First-principles data

1. substitutional Nb on the Ti site in amorphous TiB2, mean over sites: PBEsol on r²SCAN geometries (remark: not checked against measurements; a learned potential made the glass) substitution energy (against bulk Nb and bulk Ti) 0.53 eV
2. In-Zn-O in the amorphous phase (In:Zn at. ratio 1:5), In atom (bonded to 5 O; 2.79 Å from the defect) at interstitial H (charge -1; as H on metal; nearest metals In at 1.8 Å, Zn at 2.7 Å, In at 2.8 Å, Zn at 2.9 Å and Zn at 2.9 Å): LAK on r²SCAN geometries (remark: such values missed their lab check, which had only other elements; a learned potential made the glass; usually not the lowest form at this charge; includes a lasting rearrangement of the glass) quadrupole coupling C_Q of ¹¹⁵In -157 MHz
3. surface reaction SiH3SiH2(a) → SiH3(a) + SiH2(a) on NiSi(010) terminated by both Ni and Si atoms (cell with b < a < c): optB88-vdW//rev-vdW-DF2 (remark: not checked against measurements; a pose with a barely broken bond is lower) reaction energy (each species adsorbed separately) -0.46 eV
4. amorphous indium gallium zinc oxide with an atomic ratio of In:Ga:Zn = 1:2:1, O atom (neighbours Ga at 1.82 Å (which has 4 O), Zn at 1.95 Å (3 O), Ga at 2.07 Å (6 O); 2.59 Å from the defect) at interstitial H (charge -1; as H on metal; nearest metals Ga at 1.6 Å, Zn at 2.2 Å, Zn at 2.6 Å, Ga at 3.1 Å and Ga at 3.2 Å): r2SCAN (remark: such values missed their lab check; a learned potential made the glass; usually not the lowest form at this charge; includes a lasting rearrangement of the glass) quadrupole coupling C_Q of ¹⁷O 5.44 MHz, field-gradient asymmetry η 0.67
5. the aqueous half-reaction [Co(C3H4N2)(H2O)5]³⁺ + e⁻ ⇌ [Co(C3H4N2)(H2O)5]²⁺, ligand, in any protonation state: imidazole: ωB97M-V/SMD//B3LYP-D4 with 12 explicit outer waters (remark: the method's mean absolute error on like measurements is 0.19 V; a species may have a lower form) standard reduction potential vs SHE 1.46 V
6. cubic indium monophosphide (space group F-43m), C_P–V_P center, charge +2, atom: P with 4 In at 2.49 to 2.61 Å, 4.2 Å from the defect: HSE06 ΔSCF on r²SCAN geometries (remark: such values missed their lab check, which had only other elements; one k-point can split like atoms by about 0.3 eV) core-level P 2p binding-energy shift (relative to the perfect crystal) 0.64 eV
7. Ge vacancy near the interface of HfO2/SiO2 on Si0.75Ge0.25(001) pseudomorphically strained to Si, 4.5 Å into the Si0.75Ge0.25 from interface 4, the lower (001) face of Si0.75Ge0.25 against SiO2, at a site bonded to 1 Ge + 3 Si, Fermi level at the VBM of Si0.75Ge0.25, against Ge: HSE06 (remark: one site in one model; not converged with the cell's size; not checked against measurements) formation energy (charge +2) 3.95 eV
8. Ti(N(CH3)2)2Cl2 adsorbed on Si/Ti-terminated C54-TiSi2(131) (axes a < b < c): detailed balance with unit sticking on r²SCAN+rVV10//rev-vdW-DF2 (remark: the same calculation in rev-vdW-DF2 missed its lab check on binding energies) log10 of the desorption rate constant in s⁻¹ (200 °C) -15.6, log10 of the desorption rate constant in s⁻¹ (300 °C) -9.2, log10 of the desorption rate constant in s⁻¹ (400 °C) -4.7
9. bare (10-10)-oriented GaN surface, ordered monolayer of the alcohol C8H18O (R-OH → RO* + H*, R = octyl, H* on a surface anion), 4.06 molecules per nm², 2 per cell: BEEF-vdW on rev-vdW-DF2 geometries (remark: this kind of calculation missed its lab check; such changes were mostly too negative) change in work function on coating (the step in the vacuum level, with no band bending) -0.19 eV
10. aqueous-phase HO2⁻ oxidation of the Si-H bond, with SiH(NH2)2-H as a cluster model of hydrogen-rich nitride or polysilazane, 3 further explicit waters, etchant at 1 mol/L, multistep oxidation: DLPNO-CCSD(T)/CBS//B3LYP-D4 plus ωB97M-V/SMD solvation (remark: this method missed its lab check; the change with temperature is unreliable; probably overstates the barrier, as another protonated group would leave first) log10 of the Eyring rate per bond in s⁻¹ (80 °C, 1 mol/L of etchant) 1.4
11. bare Cu2O(111) surface with no adsorbates, band of the Cu-O stretch of O bonded to three Cu and Hf (mixed with the antisymmetric Hf-O stretch of O bonded to three Cu and Hf; the lower in wavenumber of 2 such; one mode per cell) at the reacting site after the step HfCl4 → HfCl3* + Cl*, 1.2 nm² cell: PBEsol (remark: such values missed their lab check in r2SCAN+rVV10; another termination may be more stable; the product may have lower forms) harmonic wavenumber 641 cm-1
12. monoclinic HfO2 (space group P21/c), F on O's site next to Sr on Hf's site, charge -1, on the O site with 3 Hf at 2.04 to 2.14 Å: r2SCAN (remark: such values missed their lab check) initial-state O 1s binding-energy shift from the perfect crystal (mean over 2 atoms 3.3 Å from the defect's centre) -0.12 eV, initial-state O 1s binding-energy shift from the perfect crystal (one atom 3.5 Å from the defect's centre, the lower in value of 2 sorts there) -0.50 eV, initial-state O 1s binding-energy shift from the perfect crystal (one atom 3.5 Å from the defect's centre, the higher in value of 2 sorts there) -0.18 eV, initial-state O 1s binding-energy shift from the perfect crystal (mean over 2 atoms 3.6 Å from the defect's centre) -0.08 eV, initial-state O 1s binding-energy shift from the perfect crystal (one atom 4.6 Å from the defect's centre) -0.50 eV
13. molybdenite (molybdenum(IV) sulfide) (space group P63/mmc), C_S–V_S center, 2H polytype, at the measured lattice, charge -1, Cs but nearly C3v symmetry, atom: the defect's C, with 3 Mo as neighbours: r2SCAN on-site force constant (stiffest axis, with all other atoms held) 22.2 eV/Å², on-site force constant (middle axis, with all other atoms held) 21.4 eV/Å², on-site force constant (softest axis, with all other atoms held) 10.1 eV/Å²
14. reaction HCOOH* → HCO* + OH* on Ir(211) precovered with 1.6 (MeCp) per nm², 1.82 nm² cell: harmonic transition-state theory on optB88-vdW//rev-vdW-DF2 (remark: the same calculation in rev-vdW-DF2 missed its lab check on clean surfaces' barriers; any barrier to entering the layer is left out) log10 of the reaction probability per collision from the gas (300 °C, if the layer doesn't block it) 0.0
15. an As vacancy near the interface of HfO2 on Ga-terminated GaAs(001), 4.7 Å into the GaAs from interface 1, the upper cation-terminated (001) face of GaAs against HfO2, at a site bonded to 4 Ga, Fermi level at the VBM of GaAs, against grey As: HSE06 (remark: one site in one model; the defect moves or rebonds away from this site; not checked against measurements) formation energy (charge -3) 6.42 eV
16. clean c-TaN(100) with a distorted structure, surface Ta atom (bonded to 5 N and H, and to C of the adsorbate; 0.7 Å below the adsorbate-free surface's top heavy atom; one of 2 alike) beside intact adsorbed InMe3, coverage 0.65 per nm²: RPBE ΔSCF on r²SCAN+rVV10 geometries (remark: its lab check passed, but had no case like this; the thin slab distorts; the surface is metastable, as it has a lower form; the slab is probably too thin, so it may be 0.4 eV off; its calibration, in a metal, may not carry over; at best metastable, as a reacted form is lower) core-level Ta 4f7/2 binding energy (from the Fermi level, calibrated to one measured line) 23.84 eV
17. Ga-Zn-O in the amorphous phase (Ga:Zn at. ratio 1:1), Ga atom (bonded to 4 O and 1 H; to 4 O without the defect; 1.76 Å from the defect) at interstitial H (charge -1; as H on metal; nearest metals Zn at 1.7 Å, Ga at 1.8 Å, Zn at 2.6 Å, Ga at 2.7 Å and Zn at 2.7 Å): LAK on r²SCAN geometries (remark: such values missed their lab check; a learned potential made the glass; usually not the lowest form at this charge) quadrupole coupling C_Q of ⁷¹Ga -19.3 MHz
18. In-Ga-O in the amorphous phase (In:Ga at. ratio 2:1), 11 non-hydroxyl O atoms (those within 4 Å of the defect) at interstitial H (charge +1; as a hydroxyl; nearest metals Ga at 2.4 Å, In at 2.6 Å, Ga at 2.9 Å, In at 2.9 Å and In at 3.1 Å): r2SCAN (remark: not checked against measurements; a learned potential made the glass; without the cell's charged background, about 0.2 eV higher per unit of positive charge) mean initial-state O 1s binding-energy shift (relative to the same atoms without the defect) 0.17 eV
19. clean Ni(111), ordered monolayer of C6H6O (R-OH → RO* + ½ H2, R = phenyl), 4.81 molecules per nm², 2 per cell: r²SCAN+rVV10 on rev-vdW-DF2 geometries (remark: not checked against measurements) reaction energy per molecule (from the uncoated surface and the gas, negative if favourable) -1.16 eV, work function of the uncoated surface 5.02 eV
20. clean Cu(111), N atom (bonded to H, N and C, and to Cu of the surface) of intact adsorbed tBuNHNH2, coverage 1.14 per nm²: RPBE ΔSCF on r²SCAN+rVV10 geometries (remark: not checked against measurements) core-level N 1s binding-energy shift (relative to N bonded to H, N and C in gaseous tBuNHNH2, after adding the adsorbate-free surface's work function) 0.08 eV
21. an O vacancy with added 2 Cl near the interface of amorphous SiO2 on amorphous InGaZnO4, 1.3 Å into the amorphous InGaZnO4 from interface 1: TASK (remark: one site in one model; a metastable level in HSE06; includes a wider rearrangement of the stack; its depth differs with its charge; the same calculation in HSE06 missed its lab check) transition level above valence band of amorphous InGaZnO4 (+2/+1) 1.20 eV
22. first transition state in the aqueous cleavage of the Si-H bond of SiH-H on an edge of a ten-atom cage cut from silicon and capped with H, as on a (100) face (a cluster model of silicon) by HF2⁻ with NH4⁺, 3 further explicit waters, etchant at 1 mol/L, its parts already together, associative path; at this point: Si-F forms and 2 H transfers: B3LYP-D4/C-PCM Si-H distance (bond to the leaving group) 1.485 Å, magnitude of the imaginary frequency 167 cm-1, Si-F distance (forming bond) 2.166 Å, angle between the forming bond and the bond to the leaving group 82 degrees
23. Ni adatom on Au(111): r²SCAN+rVV10 (remark: this method missed its lab check on metal adatoms) adsorption energy from the free atom (negative if bound) -3.026 eV
24. zinc-blende GaP (space group F-43m), Pd on Ga's site, net spin 2 μB at charge -1 and 1 μB at charge -2: HISS (remark: the spin is unsure; such values missed their lab check) relaxation energy (charge -1, from the geometry of charge -2) 0.19 eV, Huang Rhys factor (charge -1, from the geometry of charge -2) 10, effective phonon energy (charge -1, along the -1/-2 configuration coordinate) 17 meV, relaxation energy (charge -2, from the geometry of charge -1) 0.18 eV, Huang Rhys factor (charge -2, from the geometry of charge -1) 9.9, effective phonon energy (charge -2, along the -1/-2 configuration coordinate) 16 meV
25. reaction Ru(C2H5)Cp(CO)2* → Ru(C2H5)(CO)2* + (Cp)* on Ru(0001) precovered with 7.5 CO per nm², 1.59 nm² cell: RPBE//rev-vdW-DF2 (remark: DFT didn't follow the whole path; the clean surface's value is doubtful; it binds differently on the clean surface) energy of the transition state less that on the clean surface, both relative to the gas 3.61 eV
26. a single Al adatom on Al(111) with Ga in a quarter of its top layer: transition-state theory on RPBE with r²SCAN+rVV10's prefactor (remark: not checked against measurements; the added element's arrangement is assumed; the prefactor is assumed, and may be tenfold off) rate per path of exchange with a surface atom (25 °C) 1.9e+07 s⁻¹, rate per path of exchange with a surface atom (100 °C) 2.1e+08 s⁻¹, rate per path of exchange with a surface atom (250 °C) 3.3e+09 s⁻¹, rate per path of exchange with a surface atom (400 °C) 1.5e+10 s⁻¹
27. zincblende GeSi (space group F-43m), point defect Ru_Si, an ordered alloy, charge 0, atom: Ge with 1 Ru at 2.37 Å and 3 Si at 2.41 Å, 2.4 Å from the defect: PBEsol ΔSCF on r²SCAN geometries (remark: such values missed their lab check; metastable, as the same atoms form a lower defect; one k-point can split like atoms by about 0.3 eV) core-level Ge 2p binding-energy shift (relative to the perfect crystal) -0.28 eV
28. cubic AlMo3 (space group Pm-3n), vacancy-mediated antimony diffusion, starting from Sb on Mo's site and a vacancy of Mo, whose lowest pair has Sb moved to Al's site: RPBE on r²SCAN geometries (remark: not checked against measurements; the host rearranges differently round the pair and the lone vacancy) solute-vacancy binding energy (positive if they attract) 1.62 eV
29. β-Ga2O3 (space group C2/m), Ca on Ga's site next to Si on Ga's site, charge +1, spin 1/2, on the Ga site with 4 O at a mean 1.84 Å and the Ga site with 6 O at a mean 2.00 Å, about C1 symmetry, nucleus: O with 3 Ga at 1.86 to 1.97 Å, 2.71 Å from the atom with the most spin: DD-PBE0 on HSE06 geometries isotropic ¹⁷O hyperfine coupling a -11.2 MHz, axial ¹⁷O hyperfine coupling b (A∥ = a + 2b) -8.63 MHz, quadrupole coupling eQVzz/h of ¹⁷O 6.89 MHz, net spin on the atom (in its Voronoi cell) 0.046 electrons
30. Si-O bond cleavage in Si(C(CH3)3)(OH)2-OSiH3 by HF2⁻ in aqueous solution (low-k film or silane monolayer cluster model), 3 further explicit waters, etchant at 1 mol/L, associative path: ωB97M-V/SMD//B3LYP-D4 (remark: this method missed its lab check) electronic energy of the reactant complex relative to the separated reactants -47.8 kJ/mol, electronic energy of the first transition state relative to the separated reactants (Si-F forms) -4.2 kJ/mol, electronic energy of the intermediate relative to the separated reactants (adduct) -18.2 kJ/mol, electronic energy of the second transition state relative to the separated reactants (Si-O breaks and H transfer) -7.7 kJ/mol, electronic energy of the product complex relative to the separated reactants -57.4 kJ/mol
31. In-Ga-O in the amorphous phase (In:Ga at. ratio 1:5), O atom (bonded to 3 Ga at 1.86 to 1.87 Å), defect-free, quenched sample 3: HSE06 on r²SCAN geometries (remark: such values missed their lab check; a learned potential made the glass) quadrupole coupling C_Q of ¹⁷O 6.16 MHz
32. near-interface V_Ga at Al2O3/Ga-terminated GaAs(001), 6.1 Å into the GaAs from interface 1, the upper cation-terminated (001) face of GaAs against Al2O3, at a site bonded to 4 As, Fermi level at the VBM of GaAs, against α-Ga: HSE06 (remark: one site in one model; the defect moves or rebonds away from this site; not converged with the cell's size; a hybrid's energy for a metal is a doubtful reference; not checked against measurements) formation energy (charge +1) 3.07 eV